[LDA] Cs2NbSBr5 in I4mm, no. 107, Br_S^×, 36-atom simulation cell: total spin magnetic moment of the cell = 0.940 μ_B, maximum local spin moment = 0.639 μ_B
[r2SCAN+D3(BJ)] CsC2O2 in C2/m, no. 12, B_C, site fraction 1/16: total spin magnetic moment of the cell = 1 μ_B, maximum local spin moment = 0.110 μ_B
[r²SCAN] stannite copper zinc germanium sulfide, Rh_Cu, site fraction 1/8: total spin magnetic moment of the cell = 2.002 μ_B, maximum local spin moment = 1.178 μ_B
[r²SCAN] SnGeSi4N8 in I-4, no. 82, Si_N^× (next to 2 Si), 28-atom simulation cell: total spin magnetic moment of the cell = 1 μ_B, maximum local spin moment = 0.194 μ_B
[BLYP] Na2PdO3 (sodium palladium oxide) in C2/m, no. 12, Li_i^×, 36-atom simulation cell: total spin magnetic moment of the cell = 1 μ_B, maximum local spin moment = 0.505 μ_B
[r²SCAN] barium bromide in P31m, no. 157, V_Br^× (11-fold site), 27-atom simulation cell: total spin magnetic moment of the cell = 1.001 μ_B, maximum local spin moment = 0.016 μ_B
[LDA] thortveitite-type scandium pyrogermanate, Cu_Ge, site fraction 1/8: total spin magnetic moment of the cell = 1 μ_B, maximum local spin moment = 0.348 μ_B
[LDA] beta-indium monoselenide in P63/mmc, no. 194, Ir_In, site fraction 1/16 (remark: doubtful): total spin magnetic moment of the cell = 0.222 μ_B, maximum local spin moment = 0.100 μ_B
[GGA-PBEsol] Ra2MgMoO6 (radium magnesium molybdenum oxide) in Fm-3m, no. 225, V_O^×, 30-atom simulation cell (remark: doubtful: the moment doesn't fit the electron count, so bands are partly filled on this k-mesh): total spin magnetic moment of the cell = 1.724 μ_B, maximum local spin moment = 0.599 μ_B
[TASK] gahnite (zinc aluminate), Co_Zn, site fraction 1/4: total spin magnetic moment of the cell = 3.021 μ_B, maximum local spin moment = 2.681 μ_B
[TM] wurtzite-derived Mg2PN3, Fe_P, site fraction 1/6: total spin magnetic moment of the cell = 3 μ_B, maximum local spin moment = 2.168 μ_B
[GGA-PBEsol] Cs2TeI4 in I4/mmm, no. 139, Bi_Te, site fraction 1/4: total spin magnetic moment of the cell = 1 μ_B, maximum local spin moment = 0.463 μ_B
[TM] C40 chromium disilicide in P6222, no. 180, Fe_Si, site fraction 1/18: total spin magnetic moment of the cell = 4.002 μ_B, maximum local spin moment = 2.365 μ_B
[PBEsol+SOC] MgInAlTe4 (magnesium indium aluminum telluride) in I-4, no. 82, Hf_In, site fraction 1/5: total spin magnetic moment of the cell = 0.989 μ_B, maximum local spin moment = 0.496 μ_B, maximum absolute site-resolved orbital moment m_orb = 0.177 μ_B
[GGA-PBEsol] La3AgSiSe7 in P63, As substituting for Se (site 1 of 3), 1 in 28: total spin magnetic moment of the cell = 1 μ_B, maximum local spin moment = 0.192 μ_B
[GGA-PBEsol] zinc-blende MgSe in F-43m, Ni substituting for Mg, 1 in 27: total spin magnetic moment of the cell = 2 μ_B, maximum local spin moment = 1.235 μ_B
[optB86b-vdW] RhSbS3, Ni substituting for Rh in a sheet, 1 in 8 (remark: doubtful: the moment doesn't fit the electron count, so bands are partly filled on this k-mesh): total spin magnetic moment of the cell = 1.5 μ_B, maximum local spin moment = 1.016 μ_B
[AM05] ScAuO3 in Cmmm, neutral Li interstitial, 30-atom cell: total spin magnetic moment of the cell = 1 μ_B, maximum local spin moment = 0.409 μ_B
[r²SCAN] CuCoSnS4 in Imma, Fe substituting for Co, 1 in 4: total spin magnetic moment of the cell = 1 μ_B, maximum local spin moment = 1.179 μ_B
[r²SCAN] cobalt phosphosulfide in Pmn21, no. 31, Co_S^×, 24-atom simulation cell: total spin magnetic moment of the cell = 3 μ_B, maximum local spin moment = 2.092 μ_B
[r²SCAN] K2NaInP2 (potassium sodium indium phosphide) in C2/c, no. 15, S_P, site fraction 1/8 (remark: doubtful): total spin magnetic moment of the cell = 0.436 μ_B, maximum local spin moment = 0.077 μ_B
[r2SCAN+rVV10] WCl2Br2 in Immm, no. 71, V_Br^× (site 1 of 2), 30-atom simulation cell (remark: doubtful): total spin magnetic moment of the cell = 0.042 μ_B, maximum local spin moment = 0.063 μ_B
[DD-RSH-CAM] AgIn4AlTe8 (silver indium aluminum telluride) in P-42m, no. 111, Bi_Te (next to 1 Ag and 2 In), site fraction 1/16 (remark: doubtful): total spin magnetic moment of the cell = 1 μ_B
[rVV10] HfZrS2Se2 in P2/m, no. 10, Bi_Se (next to 3 Zr), site fraction 1/8 (remark: doubtful): total spin magnetic moment of the cell = 0.109 μ_B, maximum local spin moment = 0.034 μ_B
[GGA-PBEsol] cobalt chromite in I41/amd, no. 141, Cu_Co, site fraction 1/4: total spin magnetic moment of the cell = 14 μ_B, maximum local spin moment = 2.677 μ_B
[r²SCAN] zircon-type ZrSiO4, Cd_Zr, site fraction 1/6 (remark: doubtful: the moment doesn't fit the electron count, so bands are partly filled on this k-mesh): total spin magnetic moment of the cell = 1.875 μ_B, maximum local spin moment = 0.145 μ_B
[GGA-PBEsol] CaTi2O4-type magnesium aluminate, Zr_Mg, site fraction 1/6 (remark: doubtful): total spin magnetic moment of the cell = 0.292 μ_B, maximum local spin moment = 0.124 μ_B
[LDA] Al6BP7 in R3m, no. 160, P_i^×, 42-atom simulation cell (remark: doubtful): total spin magnetic moment of the cell = 0.125 μ_B, maximum local spin moment = 0.073 μ_B
[HISS] NiTeO2 in R-3m, no. 166, Te_Ni^×, 32-atom simulation cell (remark: doubtful): total spin magnetic moment of the cell = 1.291 μ_B
[r2SCAN+rVV10] Rb2CuTaSe4 (rubidium copper tantalum selenide) in P-1, no. 2, Zn_Cu, site fraction 1/4: total spin magnetic moment of the cell = 1 μ_B, maximum local spin moment = 0.224 μ_B
[GGA-PBEsol] gadolinium titanate in Fd-3m, no. 227, Zr_Gd, site fraction 1/8: total spin magnetic moment of the cell = 48 μ_B, maximum local spin moment = 6.815 μ_B
[HSE12s] intermetallic PdAu2Cu4Sn5 in P3m1, no. 156, Mn_Cu (site 1 of 4), site fraction 1/12 (remark: doubtful): total spin magnetic moment of the cell = 3.889 μ_B